Computed values

With RPBE on r2SCAN+rVV10 geometries, we obtain for individual Cr atom on a free-standing 1H-WSe2 membrane with a defect cut from its upper face by removing one W and three Se atoms bonded to it (remark: not checked against measurements; leaving the opening costs more) an activation energy for passing through the sheet from above, starting from the landing site of 0.17 eV and an E_b(bottom→top) through the sheet, referenced to the landing site of 0.00 eV.

Calculations on O-site N in amorphous In-Ga mixed oxide ([In]:[Ga] = 1:1) (at an O site originally bonded to Ga at 1.84 Å, Ga at 1.84 Å, In at 2.18 Å) with HSE06 (relaxed in HSE06) (remark: a learned potential made the glass; not checked against measurements, and a related check on crystals missed; one site in one model) yield a ΔE_rxn of O vacancy filling (½N2 reference, charge 0 → -1, E_F = E_C, negative when favored) of 0.11 eV and a ΔE_rxn of O vacancy filling (½N2 reference, charge +2 → -1, E_F = E_C, negative when favored) of 0.33 eV.

Calculations on the Sb–C complex (Sb_Si–C_Si) in silicon-I (charge 0, spin 1/2, about C3v symmetry, nucleus: Sb with 3 Si at 2.57 to 2.58 Å and 1 C at 2.58 Å, part of the defect, 2.58 Å from the atom with the most spin) with DD-PBE0 on HSE06 geometries (remark: the isotropic part lacks core polarization) yield an isotropic HFCC a_iso of antimony-121 of 2657 MHz and a ¹²¹Sb dipolar hyperfine coupling T (A∥ = a_iso + 2T) of 44.0 MHz.

Calculations on the decomposition of surface-bound Si2H6 to surface-bound SiH3SiH2 and H on Mo(110) with 10.7 coadsorbed F atoms per nm² (1.12 nm² cell) with rev-vdW-DF2 (remark: this method missed its lab check on clean surfaces' barriers; the layer rearranges into a higher form than its reference, and a lower one may exist; the layer has a lower arrangement that the search missed) yield a reverse activation energy relative to the separately adsorbed products of 2.09 eV.

Calculations on interstitial H near the interface of amorphous Al2O3 on β-Ga2O3(-201) (0.0 Å into the β-Ga2O3 from interface 2, bonded to 1 O at charge +1, bonded to 1 Ga at charge -1) with r²SCAN (remark: one site in one model; shallow levels aren't counted) yield a stable charge across the gap of β-Ga2O3 of 1 e.

With rev-vdW-DF2//r2SCAN+rVV10, we obtain for the reaction [C2H5O]* + Ru(EtCp)2 → EtCp* + [C2H5O]Ru(EtCp) (Ru(EtCp)2 = bis(ethylcyclopentadienyl)ruthenium) at a full inhibitor layer of ethanol (bound by EtOH → C2H5O* + ½ H2; 5.4 per nm²) on bare cobalt(0001) (1.47 nm² cell) (remark: not checked against measurements; a higher saddle may lie on the way; an inhibitor lifts off the surface, over an unknown barrier; an unconfirmed saddle) a saddle-point energy relative to the isolated reactants of 2.84 eV and an activation barrier relative to the adsorbed state of 3.39 eV.

Calculations on an isolated 0.21 nm thick (110) slab of RuSi (ruthenium monosilicide) (space group Pm-3m) (1 atomic layer, 300 K, current along [001]) with PBEsol on rescaled r2SCAN geometries (remark: not checked against measurements) yield a Sharvin conductance per width G_Sh/W at a Fermi-level offset of -0.2 eV of 3.54 G₀/nm, a Sharvin conductance per width G_Sh/W at a Fermi-level offset of -0.1 eV of 3.73 G₀/nm, a Sharvin conductance per width G_Sh/W at a Fermi-level offset of +0.1 eV of 4.24 G₀/nm and a Sharvin conductance per width G_Sh/W at a Fermi-level offset of +0.2 eV of 4.22 G₀/nm.

Calculations on the initial uptake of (cyclopentadienyl)tris(dimethylamido)hafnium after the inhibitor benzotriazole (100 Pa; a full layer wherever it stays) on W(110) (clean) vs. a-SiO2 (4.1 OH nm⁻²) (precursor at 10 Pa) with transition-state theory on r2SCAN+rVV10 (no better than guessing on published processes) (remark: this method missed its lab check on sticking probabilities; first steps on ideal surfaces, not a film's selectivity; one patch of a glass that a learned potential made; the slab has a lower form; this approach missed its lab check on selectivity; uptake on SiO2 is rough; uptake on W(110) is rough) yield a lg of the substrate-to-substrate uptake rate ratio, W(110) divided by SiO2, T = 150 °C of -9.0, a lg of the substrate-to-substrate uptake rate ratio, W(110) divided by SiO2, T = 250 °C of -7.0 and a lg of the substrate-to-substrate uptake rate ratio, W(110) divided by SiO2, T = 350 °C of -6.5.

With optB88-vdW//r2SCAN+rVV10, we obtain for the reaction N-H* + Ru(EtCp)2 → N-Ru(EtCp)* + EtCpH (Ru(EtCp)2 = bis(ethylcyclopentadienyl)ruthenium) at a full inhibitor layer of pivalic acid (bound by tBuCOOH + NH2* → C5H9O2* + NH3; 3.4 per nm²) on a-Si3N4 slab terminated by NH2 (4.3 nm⁻²) and NH (4.3 nm⁻²) (1.16 nm² cell) (remark: not checked against measurements; a structure isn't fully relaxed; from a constrained structure, not a true saddle; its edge-sharing tetrahedra may be unusually reactive; one patch of a glass that a learned potential made; the slab has a lower form) a saddle-point energy relative to the isolated reactants of 8.96 eV, an activation barrier relative to the adsorbed state of 9.81 eV and a ΔE_TS, inhibited minus uninhibited surface, each at its best site of 7.67 eV.

Calculations on an ordered monolayer of the alkyne C20H38 (R-C≡CH → RCC* + ½ H2, R = octadecyl) on (111) face of bare copper (4.55 molecules per nm², 1 per cell) with rev-vdW-DF2 (remark: this kind of calculation missed its lab check; such tilts were far too large) yield an angle between the chain axis and the surface normal of 40 degrees.

With transition-state theory on ωB97M(2)//PBE0-D3(BJ), we obtain for the gas-phase reaction Te(NMe2)2 → TeH(NMe2) + MeN=CH2 (remark: not checked against measurements) a log10 of the high-pressure-limit unimolecular rate constant k∞ in s⁻¹ at 200 °C of -8.5, a log10 of the high-pressure-limit unimolecular rate constant k∞ in s⁻¹ at 300 °C of -4.6 and a log10 of the high-pressure-limit unimolecular rate constant k∞ in s⁻¹ at 400 °C of -1.8.

Calculations on the reaction Hf(MeCp)2Me(OMe) → C14H19HfO* + H* (by C-H scission; Hf(MeCp)2Me(OMe) = methoxo(methyl)bis(methylcyclopentadienyl)hafnium) at a full inhibitor layer of butanethiol (bound by BuSH → C4H9S* + ½ H2; 5.7 per nm²) on bare Ru(0001) (1.57 nm² cell, gas at 10 Pa) with transition-state theory on r2SCAN+rVV10 (remark: not checked against measurements; a surface atom is drawn up, over an unknown barrier; from a constrained structure, not a true saddle; the inhibitors move aside, over an unknown barrier; with estimated vibrations) yield a log10 of the pre-exponential factor for the reaction from the adsorbed state in s⁻¹ at 250 °C of 10.5 and a log10 of the rate constant from the adsorbed state in s⁻¹ at 250 °C of -51.5.